{"compound": "Ag2ZnSnS4", "space_group": "I-42m", "system": "-0.5% biaxial strain in the (110) plane", "method": "r²SCAN", "energy relative to the unstrained cell [meV/atom]": 0.376, "mean in-plane stress, positive in tension [GPa]": -0.528}
{"compound": "InN", "system": "-4.5% biaxial strain in the (10-10) plane", "method": "LDA", "energy relative to the unstrained cell [meV/atom]": 45.37, "mean in-plane stress, positive in tension [GPa]": -10.53}
{"compound": "SrBa2As2", "space_group": "No. 164", "system": "-0.75% biaxial strain in the (0001) plane", "method": "LDA", "energy relative to the unstrained cell [meV/atom]": 0.903, "mean in-plane stress, positive in tension [GPa]": -0.538}
{"compound": "wurtzite ZnS", "system": "-3% uniaxial strain along [1-100]", "method": "r²SCAN", "energy relative to the unstrained cell [meV/atom]": 5.340, "uniaxial stress, positive in tension [GPa]": -2.859}
{"compound": "HgCdZn2S3Se", "space_group": "No. 6", "system": "+2.4% biaxial strain in the (001) plane", "method": "PET-OMAD-S (machine-learned potential)", "energy relative to the unstrained cell [meV/atom]": 7.815, "mean in-plane stress, positive in tension [GPa]": 2.278}
{"compound": "ZnTe", "space_group": "F-43m", "system": "-0.8% uniaxial strain along [111]", "method": "GGA-PBEsol", "energy relative to the unstrained cell [meV/atom]": 0.494, "uniaxial stress, positive in tension [GPa]": -0.645}
{"compound": "Cs2P2SO5", "space_group": "No. 44", "system": "+2% biaxial strain in the (001) plane", "method": "r²SCAN", "energy relative to the unstrained cell [meV/atom]": 1.858, "mean in-plane stress, positive in tension [GPa]": 0.613}
{"compound": "Mo2NbSi6", "space_group": "No. 21", "system": "-2% biaxial strain in the (001) plane", "method": "SevenNet-0 (machine-learned potential)", "energy relative to the unstrained cell [meV/atom]": 7.599, "mean in-plane stress, positive in tension [GPa]": -4.368}
{"compound": "antiperovskite Sr3PbO", "space_group": "Pm-3m", "system": "+2% biaxial strain in the (110) plane, other dimensions held", "method": "HISS+SOC", "energy relative to the unstrained cell [meV/atom]": 8.077, "mean in-plane stress, positive in tension [GPa]": 2.231}
{"compound": "HgCdMg2Se4", "space_group": "No. 6", "system": "+1.5% biaxial strain in the (100) plane, other dimensions held", "method": "MACE-MPA-0 (machine-learned potential)", "energy relative to the unstrained cell [meV/atom]": 2.657, "mean in-plane stress, positive in tension [GPa]": 0.912}
{"compound": "RhSrKF6", "space_group": "No. 149", "system": "+1.5% biaxial strain in the (11-20) plane", "method": "GGA-PBEsol", "energy relative to the unstrained cell [meV/atom]": 1.332, "mean in-plane stress, positive in tension [GPa]": 0.865}
{"compound": "L10 PtFe", "space_group": "No. 123", "system": "+2% uniaxial strain along [100]", "method": "PET-OMat-S (machine-learned potential)", "energy relative to the unstrained cell [meV/atom]": 3.934, "uniaxial stress, positive in tension [GPa]": 4.376}
{"compound": "Cd4ZnS2Se3", "space_group": "No. 160", "system": "-2% biaxial strain in the (0001) plane", "method": "GGA-PBEsol", "energy relative to the unstrained cell [meV/atom]": 5.871, "mean in-plane stress, positive in tension [GPa]": -1.859}
{"compound": "RhIr5Si4", "space_group": "No. 12", "system": "+3.6% biaxial strain in the (001) plane", "method": "PET-OMat-S (machine-learned potential)", "energy relative to the unstrained cell [meV/atom]": 54.84, "mean in-plane stress, positive in tension [GPa]": 15.74}
{"compound": "CdAlGaSe3Te", "space_group": "P1", "system": "+3% biaxial strain in the (100) plane, other dimensions held", "method": "PET-MAD-S 1.6+D3(BJ) (machine-learned potential)", "energy relative to the unstrained cell [meV/atom]": 13.53, "mean in-plane stress, positive in tension [GPa]": 2.462}
{"compound": "NaKTeBr6", "space_group": "No. 149", "system": "+0.5% uniaxial strain along [11-20]", "method": "GGA-PBEsol", "energy relative to the unstrained cell [meV/atom]": 0.021, "uniaxial stress, positive in tension [GPa]": 0.039}
{"compound": "CuAu-ordered AlGaAs2", "space_group": "No. 115", "system": "-0.75% biaxial strain in the (100) plane", "method": "r²SCAN", "energy relative to the unstrained cell [meV/atom]": 1.397, "mean in-plane stress, positive in tension [GPa]": -1.248}
{"compound": "SnPd5Se2", "space_group": "No. 139", "system": "+3% biaxial strain in the (001) plane, other dimensions held", "method": "HSE06+D3(BJ)", "remark": "doubtful", "energy relative to the unstrained cell [meV/atom]": 19.35}
{"compound": "AlGa3N3Sb", "space_group": "No. 8", "system": "+2.4% biaxial strain in the (001) plane", "method": "r²SCAN", "energy relative to the unstrained cell [meV/atom]": 8.695, "mean in-plane stress, positive in tension [GPa]": 3.920}
{"compound": "CdHg2Zn2Se5", "space_group": "I-4m2", "system": "+2% biaxial strain in the (001) plane", "method": "GGA-PBEsol", "energy relative to the unstrained cell [meV/atom]": 3.227, "mean in-plane stress, positive in tension [GPa]": 0.983}
{"compound": "TiHfN2O", "space_group": "No. 107", "system": "+0.8% biaxial strain in the (110) plane", "method": "GGA-PBEsol", "energy relative to the unstrained cell [meV/atom]": 2.164, "mean in-plane stress, positive in tension [GPa]": 2.944}
{"compound": "AlB2PAs2", "space_group": "No. 44", "system": "+1.2% uniaxial strain along [010]", "method": "r²SCAN", "energy relative to the unstrained cell [meV/atom]": 1.585, "uniaxial stress, positive in tension [GPa]": 2.709}
{"compound": "ScLiC", "space_group": "No. 216", "system": "+2% uniaxial strain along [111], other dimensions held", "method": "PET-OMat-S (machine-learned potential)", "energy relative to the unstrained cell [meV/atom]": 2.431, "uniaxial stress, positive in tension [GPa]": 3.066}
{"compound": "PbMg2S3", "space_group": "No. 164", "system": "+2% biaxial strain in the (0001) plane", "method": "PBEsol+D3(BJ)", "energy relative to the unstrained cell [meV/atom]": 5.777, "mean in-plane stress, positive in tension [GPa]": 2.400}
{"compound": "In3AlN2PAs", "space_group": "No. 1", "system": "-1% uniaxial strain along [001]", "method": "PET-MAD-S 1.6 (machine-learned potential)", "energy relative to the unstrained cell [meV/atom]": 0.695, "uniaxial stress, positive in tension [GPa]": -1.211}
{"compound": "Nb5Ag", "space_group": "Cmmm", "system": "+3% uniaxial strain along [100]", "method": "MACE-MPA-0 (machine-learned potential)", "energy relative to the unstrained cell [meV/atom]": 5.090, "uniaxial stress, positive in tension [GPa]": 3.074}
{"compound": "Sn2GeSe3", "space_group": "No. 156", "system": "-0.8% biaxial strain in the (11-20) plane", "method": "MACE-MPA-0 (machine-learned potential)", "remark": "doubtful", "energy relative to the unstrained cell [meV/atom]": 0.883, "mean in-plane stress, positive in tension [GPa]": -0.680}
{"compound": "gamma-GaSe", "system": "+3% shear strain between [11-20] and [1-100]", "method": "r2SCAN+D3(BJ)", "energy relative to the unstrained cell [meV/atom]": 2.682, "shear stress [GPa]": 1.167}
{"compound": "ZnNa2KH5", "space_group": "No. 71", "system": "-1% biaxial strain in the (001) plane", "method": "r²SCAN", "energy relative to the unstrained cell [meV/atom]": 0.595, "mean in-plane stress, positive in tension [GPa]": -0.757}
{"compound": "wurtzite MgTe", "space_group": "P63mc", "system": "+3% biaxial strain in the (0001) plane", "method": "GGA-PBEsol", "energy relative to the unstrained cell [meV/atom]": 10.46, "mean in-plane stress, positive in tension [GPa]": 1.628}
{"compound": "beta-TiAl2O5", "space_group": "No. 63", "system": "+1% uniaxial strain along [001]", "method": "rigid-ion Morse (force field)", "remark": "doubtful: it relaxed to a cell whose proportions differ from the given one's by over 8%", "energy relative to the unstrained cell [meV/atom]": 0.519, "uniaxial stress, positive in tension [GPa]": 1.581}
{"compound": "SnSb2S2Te2", "space_group": "No. 160", "system": "+2.4% uniaxial strain along [1-100]", "method": "r2SCAN+rVV10", "energy relative to the unstrained cell [meV/atom]": 2.163, "uniaxial stress, positive in tension [GPa]": 0.903}